Simulation summary

yttrium gold germanide (Y4Au3Ge) (Pmm2, No. 25); r2SCAN meta-GGA; energy of formation: -1.0 eV/atom